First-principles data

At the MACE-MPA-0 (machine-learned potential) level, V2Hf2CN3 in C2/m (+3% (100) biaxial strain, out-of-plane dimension fixed) shows a total energy per atom referenced to zero strain of 29.08 meV/atom and a direction-averaged in-plane stress σ_ip (positive for tension) of 13.79 GPa.
At the MACE-MPA-0 (machine-learned potential) level, antifluorite K2Te (ε_biax = +0.5% in the (110) plane) shows a total energy per atom referenced to zero strain of 0.199 meV/atom and a direction-averaged in-plane stress σ_ip (positive for tension) of 0.135 GPa.
At the DFT-PBE level, Sn2GeSi3N8 in C2 (ε_biax = -1.6% in the (001) plane) shows a total energy per atom referenced to zero strain of 7.744 meV/atom and a direction-averaged in-plane stress σ_ip (positive for tension) of -6.522 GPa.
At the PBE+D3(BJ) level, Sb2SSeI2 in Pmn2_1 (under +1.8% shear between [100] and [001]) shows a total energy per atom referenced to zero strain of 0.677 meV/atom and a shear stress τ of 0.401 GPa.
At the PET-OMat-S (machine-learned potential) level, GaCoMn2N in P4/mmm (under +6.75% shear between [100] and [001]) shows a total energy per atom referenced to zero strain of 10.89 meV/atom and a shear stress τ of 4.713 GPa.
According to MACE-MPA-0 (machine-learned potential), Co4CrTi in F-43m (ε_biax = -2.25% in the (001) plane) has a total energy per atom referenced to zero strain of 10.35 meV/atom and a direction-averaged in-plane stress σ_ip (positive for tension) of -6.166 GPa.
At the DFT (r2SCAN) level, a 2D form of SnHfS2Se2 (uniaxially strained by +1.5% along a shortest lattice vector, transverse dimensions unchanged) shows a total energy per atom referenced to zero strain of 2.171 meV/atom and an in-plane uniaxial stress (+ tensile, − compressive) of 1.127 N/m.
At the PET-MAD-S 1.6 (machine-learned potential) level, Nb2SrBa3O9 in P-3m1 (under +6.75% shear between [1-100] and [11-20]) shows a total energy per atom referenced to zero strain of 14.11 meV/atom and a shear stress τ of 4.201 GPa.
According to PET-OMAD-S (machine-learned potential), Sc5GaN6 in Amm2 (ε_biax = -1% in the (001) plane) has a total energy per atom referenced to zero strain of 2.104 meV/atom and a direction-averaged in-plane stress σ_ip (positive for tension) of -2.634 GPa.
According to PET-OMAD-S (machine-learned potential), NiRu in P4/mmm (under +3% shear between [001] and [100]) has a total energy per atom referenced to zero strain of 5.916 meV/atom and a shear stress τ of 5.292 GPa.
According to DFT-PBEsol, CdHgSTe in P3m1 (+1% biaxial strain in the (0001) plane) has a total energy per atom referenced to zero strain of 1.247 meV/atom and a direction-averaged in-plane stress σ_ip (positive for tension) of 0.749 GPa.
At the DFT-PBE level, Ga5Co2Ru3 in R-3m (ε_biax = +3% in the (0001) plane) shows a total energy per atom referenced to zero strain of 23.16 meV/atom and a direction-averaged in-plane stress σ_ip (positive for tension) of 9.444 GPa.
According to DFT-PBEsol, Si2GeSn in P-4m2 (uniaxially strained by -3% along [001], zero transverse strain) has a total energy per atom referenced to zero strain of 8.262 meV/atom and a uniaxial stress (tension positive) of -3.577 GPa.
At the rigid-ion Morse (force field) level, ZnMgO2 in P3m1 (ε_biax = +1.6% in the (0001) plane) shows a total energy per atom referenced to zero strain of 2.429 meV/atom and a direction-averaged in-plane stress σ_ip (positive for tension) of 1.850 GPa.
According to r2SCAN+rVV10, Rb4Pd3Ni3S8 in C2 (-1% biaxial strain in the (001) plane) has a total energy per atom referenced to zero strain of 0.764 meV/atom and a direction-averaged in-plane stress σ_ip (positive for tension) of -0.527 GPa.
At the DFT-PBEsol level, TiZrBa2O6 in P4/mmm (under +1.5% shear between [001] and [100]) shows a total energy per atom referenced to zero strain of 0.985 meV/atom and a shear stress τ of 1.538 GPa.
According to DFT-PBE, SnTiBa2O6 in Pmm2 (ε_biax = -1% in the (001) plane) has a total energy per atom referenced to zero strain of 2.697 meV/atom and a direction-averaged in-plane stress σ_ip (positive for tension) of -2.927 GPa.
According to PET-MAD-S 1.6 (machine-learned potential), Al9Fe2Ba in P6/mmm (ε_biax = -1% in the (0001) plane) has a total energy per atom referenced to zero strain of 1.749 meV/atom and a direction-averaged in-plane stress σ_ip (positive for tension) of -1.567 GPa.
At the PBE+D3(BJ) level, Ga8Se7S in P3m1 (ε_biax = +1% in the (0001) plane) shows a total energy per atom referenced to zero strain of 1.458 meV/atom and a direction-averaged in-plane stress σ_ip (positive for tension) of 1.076 GPa.
According to DFT-PBEsol, Ti2TaBa3O9 in Cmmm (-1% uniaxial deformation along [001]) has a total energy per atom referenced to zero strain of 1.192 meV/atom and a uniaxial stress (tension positive) of -2.994 GPa.
At the GFN1-xTB (tight binding) level, Ge3Si7 in Cm (-2.4% uniaxial strain along [010], other dimensions held) shows a total energy per atom referenced to zero strain of 6.289 meV/atom and a uniaxial stress (tension positive) of -3.786 GPa.
At the rigid-ion Morse (force field) level, SnSiO4 in Cmmm (-0.5% biaxial strain in the (001) plane) shows a total energy per atom referenced to zero strain of 0.781 meV/atom and a direction-averaged in-plane stress σ_ip (positive for tension) of -2.492 GPa.
At the DFT-PBE level, CuSrBaO3 in Imm2 (ε_biax = -1% in the (001) plane) shows a total energy per atom referenced to zero strain of 1.643 meV/atom and a direction-averaged in-plane stress σ_ip (positive for tension) of -1.514 GPa.
At the MACE-MPA-0 (machine-learned potential) level, ZrNiLi2O4 in C2/m (uniaxially strained by -2.4% along [010], zero transverse strain) shows a total energy per atom referenced to zero strain of 4.466 meV/atom and a uniaxial stress (tension positive) of -5.862 GPa.
At the MACE-MPA-0 (machine-learned potential) level, RuBiO3 in R3c (ε_biax = +3% in the (0001) plane) shows a total energy per atom referenced to zero strain of 15.13 meV/atom and a direction-averaged in-plane stress σ_ip (positive for tension) of 6.375 GPa.
At the PET-OMAD-S (machine-learned potential) level, Al2Zr5C3 in R-3m (+3% uniaxial deformation along [11-20]) shows a total energy per atom referenced to zero strain of 9.597 meV/atom and a uniaxial stress (tension positive) of 6.493 GPa.
At the CHGNet 0.3.0 (machine-learned potential) level, Nb3Ti2HfC5N in Cm (under +2.25% shear between [001] and [010]) shows a total energy per atom referenced to zero strain of 1.832 meV/atom and a shear stress τ of 2.327 GPa.
At the GFN1-xTB (tight binding) level, a 2D form of ZrS2 (uniaxial strain ε_xx = -0.75%, x ∥ shortest lattice vector) shows a total energy per atom referenced to zero strain of 0.338 meV/atom and an in-plane uniaxial stress (+ tensile, − compressive) of -0.352 N/m.
According to PET-OMat-S+D3(BJ) (machine-learned potential), AlBN2 in P-4m2 (-3.6% biaxial strain in the (001) plane, other dimensions held) has a total energy per atom referenced to zero strain of 42.59 meV/atom and a direction-averaged in-plane stress σ_ip (positive for tension) of -25.49 GPa.
At the DFT-PBEsol level, GeSi5 in P3m1 (+2.25% biaxial strain in the (0001) plane) shows a total energy per atom referenced to zero strain of 12.94 meV/atom and a direction-averaged in-plane stress σ_ip (positive for tension) of 4.385 GPa.
At the GFN1-xTB (tight binding) level, MoWS3Se in P3m1 (ε_biax = -0.8% in the (0001) plane) (remark: doubtful: it relaxed to a cell whose proportions differ from the given one's by over 8%) shows a total energy per atom referenced to zero strain of 1.463 meV/atom and a direction-averaged in-plane stress σ_ip (positive for tension) of -1.663 GPa.
According to DFT (r2SCAN), Ge7Si in P3m1 (-2.25% uniaxial strain along [11-20], other dimensions held) has a total energy per atom referenced to zero strain of 5.815 meV/atom and a uniaxial stress (tension positive) of -3.816 GPa.